DFT results

Q: What does r²SCAN give for the Au4CuGa(010) surface (No. 65) (16.3 Å slab)?
A: The density of states within about 0.2 eV of the Fermi level is 0.270 states/eV per atom.

Task: estimate the r²SCAN+D3(BJ) result for ordered Hf0.6Ti0.4SSe (No. 8).
Answer: calculated smallest direct gap 0.245 eV

Task: estimate the LDA result for Sc4Ru7Ge6 (No. 229).
Answer: density of states within about 0.4 eV of the Fermi level 0.766 states/eV per atom

Task: estimate the MACE-MPA-0 (machine-learned potential) result for ScInO (No. 166).
Answer: formation energy -2.11 eV per atom

Task: estimate the r²SCAN result for Ca4MnHgO6 (No. 12) (remark: doubtful: the cell and its end members may not have kept one structure).
Answer: energy of mixing from Ca2HgO3 and Ca2MnO3 in the Immm structure -8.769 meV/atom

Task: estimate the rMS-RPBEl result for the AuSn2Bi(11-20) surface (No. 166) (6.4 Å slab) (remark: doubtful).
Answer: density of states within about 0.2 eV of the Fermi level 0.541 states/eV per atom

Task: estimate the LDA result for a neutral O interstitial in NaFeAlH6 (P312) (72-atom cell, from the pure elements) (remark: doubtful: it includes the strain energy of another functional's geometry).
Answer: formation energy -2.53 eV

Task: estimate the LDA result for the (100) surface of Pd2Te2SeS (P21) (6.1 Å film).
Answer: electron affinity 4.75 eV

Task: estimate the optB86b-vdW result for a Ta substitutional on Se (site 2 of 2) in ε-InSe (1 in every 16 substituted) (remark: doubtful: the moment doesn't fit the electron count, so bands are partly filled on this k-mesh).
Answer: net spin moment of the cell 0.557 μB and largest spin moment on one atom 0.207 μB

Q: What does r²SCAN give for In3AsSb2 (No. 1)?
A: The density of states within about 0.4 eV of the Fermi level is 0.387 states/eV per atom.

Task: estimate the GGA-PBEsol result for NaAgAl2Se4 (No. 82).
Answer: formation energy -0.77 eV per atom

Q: What does MACE-MPA-0 (machine-learned potential) give for Ag2CuSbSe4 (No. 121)?
A: The volume is 26.8 Å³ per atom.

Task: estimate the HSE result for the Rb2UO4(100) surface (No. 139) (10.8 Å slab).
Answer: electron affinity 1.45 eV

Task: estimate the PBEsol+DMFT result for Hf substituting for Sc in ScMnAsO (P4/nmm) (1 in 8).
Answer: largest lasting moment of a d shell in the paramagnet 1.988 μB and largest instantaneous moment of a d shell 2.660 μB

Q: What does r²SCAN give for Pd substituting for Co (site 2 of 2) in TaMoCo4Pt2 (Amm2) (1 in 16)?
A: The density of states within about 0.4 eV of the Fermi level is 0.569 states/eV per atom, the spin polarisation near the Fermi level is 8.72 %, the net spin moment of the cell is 15.45 μB and the largest spin moment on one atom is 1.460 μB.

Task: estimate the vdW-DF3-opt2 result for the MgPtAs(110) surface (No. 216) (12.8 Å slab).
Answer: work function 4.44 eV

Q: What does mBEEF give for Ag3Cu2 (P4/mmm)?
A: The density of states within about 0.2 eV of the Fermi level is 0.282 states/eV per atom.

Q: What does SOGGA give for LaYCu2Hf4N8 (No. 38)?
A: The formation energy is -1.50 eV per atom.

Q: What does HSE give for a (110) thin film of Ag3CuAl2 (~9 Å thick, indexed on the ordered crystal's axes, outermost Ag replaced by Ir) (remark: doubtful)?
A: The density of states within about 0.2 eV of the Fermi level is 0.406 states/eV per atom.

Task: estimate the r²SCAN result for In3Se4 (Fd-3m).
Answer: bulk modulus 53 GPa

Q: What does GGA-PBEsol give for the NiIn6Bi2(10-10) surface (No. 189) (6.9 Å slab) (remark: doubtful)?
A: The density of states within about 0.2 eV of the Fermi level is 0.451 states/eV per atom.

Task: estimate the HSE result for Cu2SiSe3 (No. 36).
Answer: calculated smallest direct gap 1.821 eV

Task: estimate the MS-PBEl result for ordered Cd0.625Zn0.375S (No. 156).
Answer: calculated widest gap near the Fermi level 1.647 eV and calculated gap between filled and empty levels 1.647 eV

Q: What does GGA-PBEsol give for the CoCuIn3(11-20) surface (No. 156) (6.6 Å slab) (remark: doubtful)?
A: The density of states within about 0.2 eV of the Fermi level is 0.629 states/eV per atom.

Task: estimate the r²SCAN result for YRh4Ga6 (No. 187).
Answer: lattice constant a 7.322 Å and lattice constant c 3.819 Å

Q: What does MACE-MPA-0 (machine-learned potential) give for SrCuO2 (No. 63)?
A: The formation energy is -1.86 eV per atom.

Q: What does HSE give for the W5Ag2(110) surface (No. 12) (13.1 Å slab)?
A: The work function is 4.56 eV.

Q: What does r²SCAN give for Lu substituting for Y in orthorhombic LaYO3 (Pnma) (1 in 8)?
A: The calculated widest gap near the Fermi level is 4.890 eV and the calculated gap between filled and empty levels is 4.890 eV.

Q: What does HSE give for a (11-20) film of KNaGe2As2 (about 8 Å thick, with In for the outermost Na)?
A: The electron affinity is 2.56 eV.

Q: What does GGA-PBEsol give for Ni substituting for Rh in PuRh2 (Fd-3m) (1 in 16)?
A: The lattice constant a is 7.388 Å, the mean distance from the doped site to its 6 nearest neighbours is 2.544 Å and the change in volume per atom is -0.962 %.

Task: estimate the HSE result for a Sn substitutional on Nb in ZrNbMoIr (No. 216) (12.5% Sn doping).
Answer: density of states within about 0.4 eV of the Fermi level 0.195 states/eV per atom

Q: What does GGA-PBEsol give for a neutral Fe vacancy in ZrFe (Pm-3m) (32-atom cell)?
A: The density of states within about 0.4 eV of the Fermi level is 0.631 states/eV per atom, the spin polarisation near the Fermi level is 3.51 % and the largest spin moment on one atom is 0.271 μB.